First-principles data

When monoclinic Y4SiTeSe2 (#10) is calculated with r2SCAN+rVV10, the 4d-projected electron count per Y site in the occupied bands is 2.1, the 3p-projected electron count per Si site in the occupied bands is 3.3, the DOS-weighted average of E − EF over occupied Si 3p states is -2.04 eV, the 5s-projected electron count per Te site in the occupied bands is 1.6, the DOS-weighted average of E − EF over occupied Te 5s states is -12.74 eV and the 5p-projected electron count per Te site in the occupied bands is 4.5.

We ran DFT-r2SCAN on tetragonal CeNiSi (#109) and found that its 3p-projected electron count per Si site in the occupied bands is 3.0 and its DOS-weighted average of E − EF over occupied Si 3p states is -2.42 eV.

When rhombohedral NaBa3NpO6 (#167) is calculated with r2SCAN+U, the 5p-projected electron count per Ba site in the occupied bands is 5.9, the normalized first moment of the occupied Ba 5p projected density of states about the VBM is -12.28 eV, the 6d-projected electron count per Np site in the occupied bands is 1.6, the normalized first moment of the occupied Np 6d projected density of states about the VBM is -3.89 eV, the 5f-projected electron count per Np site in the occupied bands is 3.7 and the normalized first moment of the occupied Np 5f projected density of states about the VBM is -1.81 eV.

When rhombohedral Ag12GaAl6 (#148) is calculated with DFT-r2SCAN, the 3p-projected electron count per Al site in the occupied bands is 2.6 and the DOS-weighted average of E − EF over occupied Al 3p states is -3.93 eV.

When orthorhombic Ba2SrAl2Ge2 (#71) is calculated with DFT-r2SCAN, the 5p-projected electron count per Ba site in the occupied bands is 6.0, the DOS-weighted average of E − EF over occupied Ba 5p states is -14.24 eV, the 3p-projected electron count per Al site in the occupied bands is 2.5, the DOS-weighted average of E − EF over occupied Al 3p states is -2.66 eV, the 4s-projected electron count per Ge site in the occupied bands is 1.5 and the DOS-weighted average of E − EF over occupied Ge 4s states is -8.31 eV.

We ran DFT-r2SCAN on orthorhombic La3Cu2Zn2Si4 (#71) and found that its 3d-projected electron count per Zn site in the occupied bands is 9.9, its DOS-weighted average of E − EF over occupied Zn 3d states is -7.60 eV, its 3p-projected electron count per Si site in the occupied bands is 3.3 and its DOS-weighted average of E − EF over occupied Si 3p states is -2.79 eV.

When Pd12Cu6In (R-3) is calculated with DFT-r2SCAN, the 4d-projected electron count per Pd site in the occupied bands is 9.4, the DOS-weighted average of E − EF over occupied Pd 4d states is -2.56 eV, the 3d-projected electron count per Cu site in the occupied bands is 9.8, the DOS-weighted average of E − EF over occupied Cu 3d states is -2.08 eV, the 5s-projected electron count per In site in the occupied bands is 1.1 and the DOS-weighted average of E − EF over occupied In 5s states is -6.57 eV.

When V2Fe3Zn2 (Cmmm) is calculated with DFT-r2SCAN, the 3d-projected electron count per V site in the occupied bands is 4.0, the DOS-weighted average of E − EF over occupied V 3d states is -2.43 eV, the 3d-projected electron count per Fe site in the occupied bands is 6.8, the DOS-weighted average of E − EF over occupied Fe 3d states is -2.78 eV, the 3d-projected electron count per Zn site in the occupied bands is 10 and the DOS-weighted average of E − EF over occupied Zn 3d states is -7.44 eV.